First-principles data

formula  system  theory  remark  result
F-substituted m-HfO2(-111), initially bare, with 1.5 O per nm² removed and 2 F added for each  1.31 nm² cell  r2SCAN+rVV10  from a provisional projection  ICOHP_avg,before of retained Hf–O back bonds for surface Hf that ends up bonded to 1 added F -4.35 eV; mean ICOHP of the intact Hf–O back bonds after modification, for surface Hf bonded to 1 added F -4.44 eV
rearranged OH-bearing amorphous InGaZnO4 slab with 6.9 F atoms per nm² in place of OH  1.16 nm² cell  r2SCAN+rVV10  from a provisional projection; one patch of a glass that a learned potential made  ICOHP_avg,before of retained Zn–O back bonds for surface Zn that ends up bonded to 1 added F -1.66 eV; mean ICOHP of the intact Zn–O back bonds after modification, for surface Zn bonded to 1 added F -1.65 eV